r²SCAN gives the (110) surface of V₅Sb₄ (space group I4/m, No. 87) (t_film = 20.7 Å) a D(E) averaged from about 0.2 eV below to about 0.2 eV above EF of 0.672 states/eV per atom.

PET-MAD-S 1.6 (machine-learned potential) gives Fr₂AsOF₅ (space group I4mm, No. 107) an atomic volume of 21 A^3/atom.

optPBE-vdW gives Al_Ga in Mg₂PdGa₃ (space group P6₃/mmc, No. 194) (on 1 of 18 sublattice sites) a D(E) averaged from about 0.4 eV below to about 0.4 eV above EF of 0.278 states/eV per atom.

HSE gives V_Ta× (site 1 of 3) in Ta₅WMo₆ (space group Immm, No. 71) (24-atom cell, chemical potentials of the pure elements) (remark: doubtful: it includes the strain energy of another functional's geometry) a ΔEf of 5.3 eV.

r²SCAN predicts that As_Al× (site 2 of 2) in GaAl₂BAs₄ (space group R3m, No. 160) (32-atom cell, chemical potentials of the pure elements) (remark: doubtful) has a ΔEf of 2.7 eV.

HSE predicts that Si_Al× (4-fold site) in Sr₂Pt₄Al₃Si (space group C222, No. 21) (30-atom cell, chemical potentials of the pure elements) (remark: doubtful: it includes the strain energy of another functional's geometry) has a ΔEf of 0.3 eV.

GGA-PBEsol predicts that BaCu₂Sb₂ (space group P4/nmm, No. 129) has a calculated band gap of 0.0 eV.

r²SCAN gives a neutral In vacancy (6-fold site) in CdZnIn4O8 (space group R3m) (28-atom cell) a net spin magnetic moment per cell of 3 μB and a highest spin moment of any atom of 0.762 μB.

MACE-MPA-0 (machine-learned potential) gives Pd₂Ni₃ (space group Pm, No. 6) an atomic volume of 13 A^3/atom.

r²SCAN predicts that the (001) surface of WRh3 (space group Pmmn) (9.5 Å film) has a work function of 5.0 eV.

GGA-PBEsol gives the (010) surface of K2Ni3S4 (space group Fddd) (5.0 Å film) a highest spin moment of any atom of 0.563 μB.

PET-OMAD-S (machine-learned potential) predicts that HfTi₃CN₂ (space group P1, No. 1) has a formation energy from the elements of -1.4 eV/atom.

r²SCAN predicts that a neutral P vacancy in B4N3P (space group Amm2) (64-atom cell) has a net spin magnetic moment per cell of 1 μB and a highest spin moment of any atom of 0.120 μB.

r²SCAN+D3(BJ) gives SbAsSSe₂ (space group Cm, No. 8) a density of 5.199 g/cm3, a ⟨dNN⟩ of 2.566 Å, a unit-cell parameter a of 6.726 Å, a b-axis length of 11.61 Å, a lattice constant c of 9.754 Å and an interaxial angle β in the conventional cell of 103.3 degrees.

HSE predicts that the (110) surface of Hf2ZrIrN (space group Cmcm) (12.4 Å film) has a calculated band gap of 0.0 eV.

HSE predicts that a neutral La interstitial in La3Pt2Zn4 (space group C2/m) (27-atom cell, from the pure elements) (remark: doubtful: it includes the strain energy of another functional's geometry) has a ΔEf of 1.7 eV.

r²SCAN predicts that V_Bi× in CaBi (space group P4/mmm, No. 123) (Bi-rich environment, 32 atoms per supercell) (remark: doubtful) has a ΔEf of 0.9 eV.

GGA-PBEsol gives MoPt₂Ge₃ (space group Pmc2₁, No. 26) (remark: without LO-TO splitting) a highest phonon wavenumber at q = 0 (without LO–TO splitting) of 278 1/cm.

optB88-vdW gives V2Rh3 (space group Immm) a D(E) averaged from about 0.2 eV below to about 0.2 eV above EF of 1.044 states/eV per atom.

MVS predicts that the (100) surface of YCu₂Zn (space group Pnma, No. 62) (t_film = 10.2 Å) has a D(E) averaged from about 0.2 eV below to about 0.2 eV above EF of 0.416 states/eV per atom.

PET-OMat-S (machine-learned potential) predicts that Zr₃VN (space group C2/m, No. 12) has a maximum phonon frequency at Γ (simulation cell) of 639.7 1/cm.

r²SCAN+D3(BJ)+SOC predicts that Bᵢ× in Pt₅ZnAs (space group P4/mmm, No. 123) (28-atom cell, chemical potentials of the pure elements) (remark: doubtful: it includes the strain energy of another functional's geometry) has a ΔEf of 0.4 eV.

HISS+SOC gives the (110) surface of Ru₂RhAl₃ (space group P4/mmm, No. 123) (t_film = 8.4 Å) (remark: doubtful: it includes the strain energy of another functional's geometry) a surface energy σ of 2.6 J/m².

r²SCAN+SOC gives V_Ti× (next to 4 Co, 4 Ru, 1 Ta and 5 Ti) in Ti₃Ta₂Ru₄Co (space group P4mm, No. 99) (40-atom cell, chemical potentials of the pure elements) a ΔEf of 2.4 eV.

HSE gives Bi_Tl× (site 1 of 2) in YTl₂BiS₄ (space group P2/m, No. 10) (32 atoms per supercell) a calculated widest DOS gap near the Fermi level EF of 0.815 eV and a calculated highest occupied to lowest unoccupied eigenvalue gap of 0.000 eV.

HSE gives La₂LuScO₆ (space group P-6m2, No. 187) a calculated min. direct gap of 5.013 eV.

HISS gives the (100) surface of CdAs₂ (space group Pna2₁, No. 33) (t_film = 10.3 Å) (remark: doubtful: it includes the strain energy of another functional's geometry) a surface energy σ of 0.4 J/m².

DFT-LDA gives In₁₂Ga₄P₄As₁₁Te (space group P3m1, No. 156) a calculated highest occupied to lowest unoccupied eigenvalue gap of 0.000 eV.

PET-OMat-S (machine-learned potential) gives the (10-10) surface of Sc3CoIn (space group P63/mmc) (11.8 Å film) a surface energy σ of 0.8 J/m².

GGA-PBEsol gives S_P (site 1 of 2) in Al₃P₂Sb (space group P3m1, No. 156) (on 1 of 18 sublattice sites) a calculated highest occupied to lowest unoccupied eigenvalue gap of 0.000 eV.

HSE gives Pt substituting for Co (site 2 of 2) in Co2NiCuAl4 (space group Pmm2) (1 in 8) a D(E) averaged from about 0.4 eV below to about 0.4 eV above EF of 0.216 states/eV per atom.

DFT-LDA predicts that the (100) surface of MgAg2SiS4 (space group I-42m) (11.0 Å film) has a VBM depth below vacuum of 6.4 eV.